{"compound": "(10-10) surface of AlN with one NH2 group on each outermost aluminum atom and one hydrogen atom on each outermost nitrogen atom", "system": "reaction N-H* + ZrCl4 → N-ZrCl3* + HCl (first ligand exchange), slab area 0.93 nm² per cell", "method": "RPBE//r2SCAN+rVV10", "remark": "not checked against measurements", "reactant adsorption energy (negative if bound) [eV]": -0.35}
{"compound": "clean Mo(110) surface", "system": "surface Mo atom (bonded to 10 Mo, and to O and C of the adsorbate; level with the adsorbate-free surface's top heavy atom; one of 2 alike) beside intact adsorbed Co(CO)3(NO), coverage = 0.89/nm2", "method": "r2SCAN on r2SCAN+rVV10 geometries", "Bader charge on Mo in the ground state [e]": 0.29, "Q_Bader of Mo (final state, incl. core-hole charge) [e]": -0.15}
{"compound": "clean Ru(0001) surface", "system": "band of the C-H stretch of CH bonded to two C and two Ru (2 modes per cell) at the reacting site after the step RuCp2 → C10H9Ru* + H* (RuCp2 dissociates at a C-H bond of a ring), supercell cross-section 1.0 nm²", "method": "PBEsol", "remark": "the product may have lower forms", "mean bond length ⟨r⟩ of the stretching bonds [angstrom]": 1.098}
{"compound": "bare (0001)-oriented slab of hexagonal La2O3", "system": "N atom (bonded to 2 C and Si, and to La of the surface) of intact adsorbed SiMe3(NMe2), coverage = 0.83/nm2", "method": "r2SCAN ΔSCF on r2SCAN+rVV10 geometries", "remark": "its lab check passed, but had no case like this; a little less sure, as it converged slowly", "N 1s core-level binding energy (CLBE, from the surface's pre-adsorption vacuum level, aligned to one measured peak) [eV]": 403.55}
{"compound": "La,Mo-codoped polar orthorhombic ZrO2 (Pca2₁) with 6.25% La and 3.12% Mo on the cation sites", "system": "no applied stress, one quasirandom Zr29La2MoO64 supercell, single-domain homogeneous reversal, Pbcm-mediated, O crossing from one side of the cation planes to the other", "method": "r2SCAN+rVV10", "average displacement of the anions with respect to the cations [angstrom]": 0.720, "effective charge of an anion over its travel [e]": -2.02}
{"compound": "O interstitial near the amorphous HfO2/amorphous Al2O3 interface", "system": "interface 2, depth 4.4 Å into a-HfO2, CN(Hf) = 1 and CN(O) = 2 for charge +2, CN(Hf) = 3 for charge -2", "method": "HSE06", "remark": "one site in one model; one charge is only metastable; the glass itself may hold the carrier; this method missed its lab check; includes rebonding", "optical (vertical) transition level ε_opt(+2→+1) with respect to the valence band maximum of amorphous HfO2 [eV]": 4.85, "lattice relaxation energy following the vertical +2 → +1 transition [eV]": 4.92, "configuration coordinate displacement ΔQ for the +2/+1 transition [amu^½ Å]": 10.9}
{"compound": "Al2 Pt1", "space_group": "Fm-3m", "system": "V_Pt–Br complex, relative to the defect-free crystal, Br adjacent to 8 Al, HBr as Br source and H2 as by-product, pure Pt as reservoir for the removed Pt", "method": "r2SCAN+rVV10 on rescaled r2SCAN geometries", "remark": "not checked against measurements", "solution energy E_sol excluding zero-point energy [eV]": 2.92, "dissolution energy with r2SCAN zero-point correction [eV]": 2.91}
{"compound": "the aqueous equilibrium [Fe(C3H4N2)2(H2O)4]³⁺ ⇌ [Fe(C3H4N2)2(OH)(H2O)3]²⁺ + H⁺", "system": "ligand, in any protonation state: imidazole", "method": "PBE0-D3(BJ)/SMD//B3LYP-D4 with 12 explicit outer waters", "remark": "the same calculation in ωB97M-V/SMD missed its lab check; the method's mean absolute error on like measurements is 2.2 log units", "acid dissociation constant (pKa) at 25 °C": 2.4}
{"compound": "fcc Ir Σ27 (1 -4 1)/(-11 -4 5) asymmetric grain boundary (θ = 35.4°) with interstitial O", "system": "position 64 in the MLIP stability order of 123 sites (most stable = 1), coverage of 1.06 solute atoms per nm²", "method": "LAK + Landauer transport", "remark": "the same calculation in r2SCAN missed its lab check on pure metals' clean boundaries", "solute-induced increase in specific grain boundary resistance [fΩ m²]": 0.137, "specific resistance [fΩ m²]": 0.786, "mean reflection coefficient for electrons arriving from the (1 -4 1) grain [%]": 61.5, "mean reflection coefficient for electrons arriving from the (-11 -4 5) grain [%]": 60.8, "Landauer conductance per unit area [×10¹⁵ S/m²]": 0.7781}
{"compound": "Ia-3 phase of In2O3 with lead incorporated at 3.12% of its indium sites (9.5×10²⁰ dopants per cm³)", "system": "charge-neutral periodic doping, site bonded to 6 oxygen atoms, cell fixed to the undoped r2SCAN lattice, dopant site symmetry 2, no spin-orbit interaction", "method": "TASK on r2SCAN geometries", "remark": "not checked against measurements; another form is close in energy, and other methods may prefer it; its carriers are neither clearly free nor bound", "EV(doped) − EV(undoped) with the host cores aligned [eV]": -0.008, "retained spectral weight at the valence band maximum (VBM) [%]": 99, "percentage contribution of lead to the valence band maximum (VBM) [%]": 0.4, "VBM spin splitting (minority − majority) [eV]": 0.024}
{"compound": "F-modified MgO(100) (O → 2 F, 2.8 per nm²), initially bare", "system": "recoil ejection of MgF from the surface, kick along the outward normal to the group MgF as a whole with ligands that it shared with its neighbours, which has 3 Mg-F and 1 F-Mg bonds to the surface and whose Mg is outermost, 1.41 nm² cell at 0 K, one trajectory after a recoil of 15.66 eV", "method": "r2SCAN molecular dynamics", "potential energy change at 55.77 fs [eV]": 7.68, "potential energy change at 68.11 fs [eV]": 9.21, "potential energy change at 83.94 fs [eV]": 10.49, "potential energy change at 100.04 fs [eV]": 10.17}
{"compound": "4H-SiC", "space_group": "P63mc", "system": "Mg on Si's site next to Ti on Si's site, 4H polytype, charge -1, spin 1/2, on the quasi-cubic site of Si and the quasi-cubic site of Si, about C1 symmetry, nucleus: Ti with 4 C at 1.92 to 2.03 Å, part of the defect, 4.97 Å from the atom with the most spin", "method": "r2SCAN on HSE06 geometries", "remark": "transition-metal guests' couplings missed their lab check; the orbital term is left out, and may be large; in a test radical the isotropic part was over 25% off the all-electron value", "⁴⁷Ti anisotropic hyperfine coupling b (A∥ = a + 2b) [MHz]": 0.53}
{"compound": "RuAl(110), Al/Ru-terminated: CCHCHC* → 2 CHC*", "method": "r2SCAN+rVV10//rev-vdW-DF2", "remark": "not checked against measurements; the slab's lower magnetic state isn't used", "ΔE of reaction with adsorbates at infinite separation [eV]": 0.19}
{"compound": "rock salt Al0.75Sc0.25N with P on 4.17% of the anion sites", "system": "zero external stress, random alloy modelled by one Al36Sc12P2N46 SQS", "method": "r2SCAN+rVV10", "average effective coordination number of P": 5.9, "average bond length of P [angstrom]": 2.314}
{"compound": "the reaction RhCl3* → RhCl2* + Cl* on Al/Rh-terminated RhAl(110) precovered with 11.9 H per nm²", "system": "1.01 nm² cell", "method": "r2SCAN+rVV10//rev-vdW-DF2", "remark": "the same calculation in rev-vdW-DF2 missed its lab check on clean surfaces' barriers", "ΔEa,app (covered − clean), with gas-phase reference states [eV]": 0.53}
{"compound": "an N vacancy near the interface of pseudomorphic Al0.5Ga0.5N on GaN(0001)", "system": "0.9 Å into the GaN from interface 2, the N face, (000-1), of GaN against Al0.5Ga0.5N, at a site bonded to 1 Al + 3 Ga", "method": "HSE06", "remark": "one site in one model; this method missed its lab check", "isotropic 69Ga hyperfine parameter at the most spin-polarized atom in charge state +2 [MHz]": 100.3}